Simulation summary

Task: estimate the r2SCAN meta-GGA result for the (110) surface plane of Al₂Ag₂Y [P4/nmm, No. 129] (8.5 Å film).
Answer: work function 4.16 eV